Simulation summary

formula	case	functional	remark	activation energy from the adsorbed state [eV]	E(TS) − E(separated reactants) [eV]	reverse barrier [eV]
amorphous SiO2 with 1.4 free OH per nm²	etch step (*O)3Si(OH) + HCl(g) → (*O)2SiCl(OH) + *OH (HCl breaking the Si-O back bond), at the Si that starts bonded to O at 1.62, O at 1.63, O at 1.65 and O at 1.66 Å, whose 1.66 Å bond breaks, 1.45 nm² cell	HSE06-D3(BJ)//r2SCAN+rVV10 with a CCSD(T) cluster correction	r2SCAN+rVV10 missed its lab check on barriers; one patch of a glass that a learned potential made; one site of one small amorphous model; the surface is metastable, as it has a lower form	1.05	0.68	2.02